DFT results

Formula & Space group & System & Functional & Result \\
\hline
orthorhombic Ge3 Nb1 O8 & No. 65 & - & MGGAC & density of states within about 0.4 eV of the Fermi level 0.150 states/eV per atom \\
monoclinic Ba2 Ga1 Mg6 Si2 & No. 8 & - & v2-sregTM & density of states within about 0.4 eV of the Fermi level 0.445 states/eV per atom \\
orthorhombic Co2 La1 P1 & No. 65 & spin-paired calculation & GAM & density of states within about 0.4 eV of the Fermi level 0.898 states/eV per atom \\
rhombohedral Al1 Fe4 Si2 V1 & No. 160 & R3m-ordered, unlike-pair fraction 25% & GGA-PBEsol & density of states within about 0.4 eV of the Fermi level 0.493 states/eV per atom; energy relative to the R-3m order with 100% unlike pairs 76.19 meV/atom \\